Computed values

Task: estimate the r²SCAN result for a (1 0 1)-oriented surface of tetragonal LaTiN2 in No. 129.
Answer: electron work function 2.60 eV

Q: What does GGA-PBEsol give for a (1 5 0)-oriented surface of orthorhombic YFeSi2 in No. 63 (without spin polarization)?
A: The electron work function is 4.10 eV.

Task: estimate the r²SCAN result for a (3 1 0)-oriented surface of cubic Mn2Al3 in No. 213.
Answer: electron work function 4.21 eV

Q: What does r²SCAN give for a (0 0 1)-oriented surface of orthorhombic Co3NiPt5 in No. 63?
A: The electron work function is 5.11 eV.

Q: What does r²SCAN give for a (1 0 1)-oriented surface of tetragonal MgFe2Ir4Al in No. 141?
A: The electron work function is 4.26 eV.

Q: What does r²SCAN give for a (2 3 1)-oriented surface of tetragonal Mn4Pd in No. 87?
A: The electron work function is 4.16 eV.

Q: What does r²SCAN give for a (1 1 0)-oriented surface of orthorhombic Sc2MnFeRu2 in No. 40?
A: The electron work function is 3.55 eV.

In the lab, RuO2 (P42/mnm) shows a work function of 5 eV.
Task: estimate the r²SCAN result for a (1 1 0)-oriented surface of rutile RuO2.
Answer: electron work function 5.68 eV

Task: estimate the r²SCAN result for a (1 1 0)-oriented surface of tetragonal TiMnH in No. 123.
Answer: electron work function 3.68 eV

Task: estimate the r²SCAN result for the (0001) surface of Hf5MnSb3 in P63/mcm.
Answer: electron work function 3.43 eV

Q: What does GGA-PBEsol give for a (1 0 5)-oriented surface of tetragonal LaCr2Th2N6 in No. 139?
A: The electron work function is 4.04 eV.

Q: What does GGA-PBEsol give for the (110) surface of Y2CoN2 in I4/mmm?
A: The electron work function is 2.94 eV.

Task: estimate the r²SCAN result for the (11-20) surface of Mn2Co2Si in R-3m.
Answer: electron work function 4.57 eV

Q: What does r²SCAN give for the (331) surface of IrAl2 in Fm-3m?
A: The electron work function is 4.45 eV.

Q: What does r²SCAN give for a (0 0 1)-oriented surface of monoclinic Ni2Pd7Sb in No. 12?
A: The electron work function is 4.64 eV.

Q: What does r²SCAN give for a (1 1 1)-oriented surface of orthorhombic CaYMnC2 in No. 62?
A: The electron work function is 2.63 eV.

Q: What does r²SCAN give for the (111) surface of Na2Mg3Pb2 in P42/mcm?
A: The electron work function is 2.71 eV.

Task: estimate the r²SCAN result for a (1 1 1)-oriented surface of tetragonal Ti5NbNi4 in No. 83 (without spin polarization).
Answer: electron work function 3.69 eV

Q: What does r²SCAN give for the (210) surface of Cr2P in Pnma?
A: The electron work function is 4.49 eV.

Task: estimate the r²SCAN result for the (101) surface of Co3Ni4Pt in P4/mmm.
Answer: electron work function 4.66 eV

Task: estimate the r2SCAN+D4 result for a (10-11)-oriented surface of hexagonal VZn2 in No. 191.
Answer: electron work function 4.38 eV

Task: estimate the r2SCAN+rVV10 result for the (011) surface of InSn2Bi in Pmmn.
Answer: electron work function 4.28 eV

Q: What does r²SCAN give for a (1 0 -1)-oriented surface of monoclinic V6SiC3 in No. 11?
A: The electron work function is 4.32 eV.

Q: What does r²SCAN give for a (3 3 1)-oriented surface of Co2CrSi Heusler alloy?
A: The electron work function is 4.22 eV.

Q: What does r2SCAN+rVV10 give for a (0 0 1)-oriented surface of tetragonal V2Se in No. 129?
A: The electron work function is 4.22 eV.

Q: What does r²SCAN give for a (0 1 0)-oriented surface of monoclinic Ca2La7Ni3N9 in No. 12?
A: The electron work function is 2.37 eV.

Task: estimate the r²SCAN result for a (1 2 1)-oriented surface of tetragonal Mn4Ge in No. 87.
Answer: electron work function 4.27 eV

Task: estimate the r²SCAN result for a (1 5 0)-oriented surface of orthorhombic MoMn2B4 in No. 71.
Answer: electron work function 4.55 eV

Task: estimate the r²SCAN result for a (1 0 1)-oriented surface of orthorhombic V2P in No. 62.
Answer: electron work function 4.25 eV

Q: What does GGA-PBEsol give for a (1 1 0)-oriented surface of cubic ReTc3 in No. 223?
A: The electron work function is 4.67 eV.

Q: What does r²SCAN give for a (3 0 1)-oriented surface of tetragonal Pd8Pb in No. 139?
A: The electron work function is 4.93 eV.

Q: What does GGA-PBEsol give for a (1 0 2)-oriented surface of tetragonal Fe4CoB3 in No. 140?
A: The electron work function is 4.90 eV.